First-principles data

When an O atom (bonded to 1 In and 2 Ga; 2.68 Å from the defect) at an O vacancy holding one H (charge -1; as H on metal; the missing O was bonded to 2 In and 1 Zn; nearest metals In at 1.9 Å, In at 2.0 Å, In at 2.6 Å, Ga at 3.2 Å and Ga at 3.3 Å) in amorphous InGaZnO4 (cooled at 270 K/ps) is calculated with DFT (r2SCAN) (remark: not checked against measurements; a learned potential made the glass; metals trap two of the electrons, and in HSE06 such forms are almost never as stable as charge +1; includes a lasting rearrangement of the glass; without the cell's charged background, about 0.2 eV higher per unit of positive charge; with the core hole its sign may differ), the initial-state O 1s binding-energy shift (relative to its element's mean in the defect-free film) is 0.18 eV and the initial-state O 1s binding-energy shift (relative to the same atom without the defect) is 0.20 eV.